Simulation summary

Q: What does r2SCAN+D3(BJ)-ATM give for Ag2Zn2AlInSe6 [P1, triclinic]?
A: The atomic volume is 24.7 A^3/atom.

Q: What does LDA give for NbReSSe3 [P3m1, trigonal]?
A: The magnetization M is 0.00 μ_B/atom.

Task: estimate the B1WC result for CdHgZn2O4 [R3m].
Answer: calculated smallest direct gap 0.265 eV

Task: estimate the PBEsol result for Ni2CuGa [P4/mmm].
Answer: bulk modulus K 192 GPa

Q: What does SevenNet-0 (machine-learned potential) give for intermetallic LaIrCo2 [C2/m, monoclinic] (remark: without LO-TO splitting)?
A: The maximum zone-center phonon frequency (no LO-TO splitting) is 204 cm-1.

Q: What does r2SCAN give for Cd3ZnS3Te [P3m1, trigonal]?
A: The atomic volume is 26.1 A^3/atom.

Task: estimate the PBEsol result for intermetallic LiNbPtCd [F-43m, cubic] (remark: doubtful).
Answer: total (electronic + ionic) dielectric constant 38.3

Task: estimate the r2SCAN result for Ba2RuZnN [P4/mmm].
Answer: bulk modulus K 60 GPa

Task: estimate the r2SCAN+rVV10 result for Ga3Al2P3As2 [R3m, rhombohedral].
Answer: atomic volume 21.2 A^3/atom

Task: estimate the HISS result for intermetallic Nb2RuCu [P4/mmm, tetragonal].
Answer: atomic volume 15.0 A^3/atom

Task: estimate the PBEsol result for Pb3ZnS2Se2 [R3m, rhombohedral] (remark: without LO-TO splitting).
Answer: maximum zone-center phonon frequency (no LO-TO splitting) 233 cm-1

Q: What does TM give for CdMgSTe [Pmm2, orthorhombic] (-0.75% biaxial strain in the (100) plane)?
A: The calculated VBM–CBM gap is 1.19 eV.